Q: What does LAK on r²SCAN geometries give for a Ga atom (bonded to 4 O at 1.78 to 1.91 Å) in amorphous ternary oxide containing indium and gallium in a mole ratio of 1 to 2 (non-defective cell, melt-quench realization 8) (remark: such values missed their lab check; a learned potential made the glass)?
A: The quadrupole coupling C_Q of ⁷¹Ga is 17.9 MHz.

Q: What does r²SCAN with semicore states give for a Ga atom (bonded to 4 O at 1.82 to 1.93 Å) in amorphous multicomponent oxide with In, Ga and Zn cations in a mole ratio of 2:3:1 (non-defective cell, melt-quench realization 3) (remark: such values missed their lab check; a learned potential made the glass)?
A: The quadrupole coupling C_Q of ⁷¹Ga is 22.2 MHz.

Task: estimate the r²SCAN result for a Ga atom (bonded to 5 O; 3.89 Å from the defect) at interstitial H (charge -1; as H on metal; nearest metals Ga at 1.7 Å, In at 2.1 Å, Zn at 3.5 Å, Ga at 3.6 Å and Ga at 3.8 Å) in amorphous multicomponent oxide with In, Ga and Zn cations in a mole ratio of 1:2:1 (remark: such values missed their lab check; a learned potential made the glass; usually not the lowest form at this charge; includes a lasting rearrangement of the glass; the sign means little, as η is near 1).
Answer: quadrupole coupling C_Q of ⁷¹Ga -9.5 MHz and field-gradient asymmetry η 0.95

Task: estimate the r²SCAN result for a Ga atom (bonded to 4 O; 3.57 Å from the defect) (the higher in coupling of 2 such) at an O vacancy (charge 0; the missing O was bonded to 2 In and 1 Zn; nearest metals In at 1.7 Å, In at 1.9 Å, Zn at 2.0 Å, Zn at 2.9 Å and Ga at 3.6 Å) in amorphous multicomponent oxide with In, Ga and Zn cations in a mole ratio of 2:1:2 (remark: such values missed their lab check; a learned potential made the glass).
Answer: quadrupole coupling C_Q of ⁷¹Ga 20.6 MHz and field-gradient asymmetry η 0.52

Q: What does r²SCAN with semicore states give for a Ga atom (bonded to 4 O at 1.80 to 1.89 Å) (the lower in coupling of 2 such) in a-Ga₂O₃ (non-defective cell, melt-quench realization 7) (remark: such values missed their lab check; a learned potential made the glass)?
A: The quadrupole coupling C_Q of ⁷¹Ga is -18.8 MHz.

Task: estimate the HSE06 on r²SCAN geometries result for a Ga atom (bonded to 4 O; 3.54 Å from the defect) at an O vacancy (charge +2; the missing O was bonded to 4 Zn; nearest metals Zn at 2.0 Å, Zn at 2.2 Å, Zn at 2.6 Å, Zn at 2.9 Å and Zn at 3.3 Å) in amorphous ternary oxide containing gallium and zinc in a mole ratio of 1 to 5 (remark: such values missed their lab check; a learned potential made the glass).
Answer: quadrupole coupling C_Q of ⁷¹Ga -15.9 MHz

Q: What does LAK on r²SCAN geometries give for a Ga atom (neighbours O at 1.82, 1.85 and 1.86 Å; H at 1.63 Å; nearest metal Ga at 3.10 Å; 1.63 Å from the defect) at an O vacancy holding two H (charge 0; as two H on metals; the missing O was bonded to 2 In and 2 Ga; nearest metals Ga at 2.0 Å, Ga at 2.0 Å, In at 2.6 Å, In at 2.6 Å and Ga at 3.5 Å) in amorphous ternary oxide containing indium and gallium in a mole ratio of 2 to 1 (remark: such values missed their lab check; a learned potential made the glass)?
A: The quadrupole coupling C_Q of ⁷¹Ga is 12.6 MHz and the field-gradient asymmetry η is 0.56.

Q: What does LAK on r²SCAN geometries give for a Ga atom (bonded to 4 O; 3.36 Å from the defect) at interstitial H (charge -1; as H on metal; nearest metals Ga at 1.5 Å, In at 2.3 Å, Ga at 3.4 Å, Ga at 3.7 Å and Zn at 3.8 Å) in amorphous In-Ga-Zn oxide (In:Ga:Zn = 3:2:1) (remark: such values missed their lab check; a learned potential made the glass; usually not the lowest form at this charge; includes a lasting rearrangement of the glass; the sign means little, as η is near 1)?
A: The quadrupole coupling C_Q of ⁷¹Ga is 22.5 MHz.

Task: estimate the r²SCAN result for a Ga atom (bonded to 4 O; 3.36 Å from the defect) at an O vacancy holding two H (charge 0; as two H on metals; the missing O was bonded to 2 Ga and 1 Zn; nearest metals Ga at 2.0 Å, Zn at 2.0 Å, Ga at 2.3 Å, Ga at 3.2 Å and Ga at 3.2 Å) in amorphous Ga-Zn oxide (Ga:Zn = 2:1) (remark: such values missed their lab check; a learned potential made the glass).
Answer: quadrupole coupling C_Q of ⁷¹Ga -19.6 MHz and field-gradient asymmetry η 0.33

Q: What does LAK on r²SCAN geometries give for a Ga atom (neighbours O at 1.83, 1.88 and 1.96 Å; H at 1.54 Å; nearest metal Ga at 2.81 Å; 1.54 Å from the defect) at interstitial H (charge -1; as H on metal; nearest metals Ga at 1.5 Å, Ga at 2.6 Å, Ga at 2.6 Å, In at 2.9 Å and Zn at 3.2 Å) in amorphous multicomponent oxide with In, Ga and Zn cations in a mole ratio of 1:4:1 (remark: such values missed their lab check; a learned potential made the glass; usually not the lowest form at this charge; includes a lasting rearrangement of the glass; the sign means little, as η is near 1)?
A: The quadrupole coupling C_Q of ⁷¹Ga is 31.3 MHz and the field-gradient asymmetry η is 0.93.

Task: estimate the r²SCAN result for a Ga atom (bonded to 4 O; 3.65 Å from the defect) at interstitial H (charge -1; as a hydroxyl; nearest metals Ga at 2.3 Å, Zn at 2.4 Å, Zn at 2.5 Å, Zn at 2.6 Å and In at 2.6 Å) in amorphous InGaZnO4 (cooled at 3 K/ps) (remark: such values missed their lab check; a learned potential made the glass; it may ionize in a larger cell; metals trap two of the electrons, and in HSE06 such forms are almost never as stable as charge +1).
Answer: quadrupole coupling C_Q of ⁷¹Ga 10.9 MHz and field-gradient asymmetry η 0.70

Q: What does LAK on r²SCAN geometries give for a Ga atom (bonded to 5 O; 3.38 Å from the defect) at an O vacancy with one H 4.0 Å away (charge +1; as H on metal; the missing O was bonded to 3 Ga; the metals nearest to the vacant site are Ga at 1.7 Å, Ga at 2.1 Å, Ga at 2.4 Å, Ga at 3.0 Å and Ga at 3.4 Å) in amorphous Ga-Zn oxide (Ga:Zn = 5:1) (remark: such values missed their lab check; a learned potential made the glass; includes a lasting rearrangement of the glass)?
A: The quadrupole coupling C_Q of ⁷¹Ga is -13.9 MHz.

Q: What does LAK on r²SCAN geometries give for a Ga atom (bonded to 4 O; 3.09 Å from the defect) at interstitial H (charge -1; as a hydroxyl; nearest metals In at 2.6 Å, In at 2.6 Å, In at 2.6 Å, Ga at 2.7 Å and Zn at 2.9 Å) in amorphous multicomponent oxide with In, Ga and Zn cations in a mole ratio of 5:1:6 (remark: such values missed their lab check; a learned potential made the glass; it may ionize in a larger cell; metals trap two of the electrons, and in HSE06 such forms are almost never as stable as charge +1; includes a lasting rearrangement of the glass; the sign means little, as η is near 1)?
A: The quadrupole coupling C_Q of ⁷¹Ga is 22.7 MHz.

Task: estimate the HSE06 on r²SCAN geometries result for a Ga atom (with a share of the trapped electrons; neighbours O at 1.89, 1.91 and 1.94 Å; nearest metal Ga at 2.47 Å; 2.8 Å from the defect) at interstitial H (charge -1; as a hydroxyl; nearest metals Ga at 2.6 Å, In at 2.7 Å, Ga at 2.8 Å, Ga at 3.1 Å and Ga at 3.2 Å) in amorphous ternary oxide containing indium and gallium in a mole ratio of 1 to 5 (remark: such values missed their lab check; a learned potential made the glass; metals trap two of the electrons, and in HSE06 such forms are almost never as stable as charge +1; includes a lasting rearrangement of the glass).
Answer: quadrupole coupling C_Q of ⁷¹Ga 18.7 MHz and field-gradient asymmetry η 0.79

Task: estimate the LAK on r²SCAN geometries result for a Ga atom (bonded to 4 O at 1.85 to 1.91 Å) in amorphous multicomponent oxide with In, Ga and Zn cations in a mole ratio of 1:1:2 (non-defective cell, melt-quench realization 7) (remark: such values missed their lab check; a learned potential made the glass).
Answer: quadrupole coupling C_Q of ⁷¹Ga 11.2 MHz

Task: estimate the r²SCAN result for a Ga atom (with a share of the trapped electrons; neighbours O at 1.83, 2.02 and 2.05 Å; nearest metal Zn at 2.37 Å; 1.56 Å from the defect) at an O vacancy holding one H (charge -1; as H on metal; the missing O was bonded to 2 Ga and 1 Zn; nearest metals Ga at 1.6 Å, Zn at 1.7 Å, Ga at 1.9 Å, Ga at 2.9 Å and Zn at 3.4 Å) in amorphous In-Ga-Zn oxide (In:Ga:Zn = 1:3:2) (remark: such values missed their lab check; a learned potential made the glass; it may ionize in a larger cell; metals trap two of the electrons, and in HSE06 such forms are almost never as stable as charge +1).
Answer: quadrupole coupling C_Q of ⁷¹Ga -43.1 MHz and field-gradient asymmetry η 0.17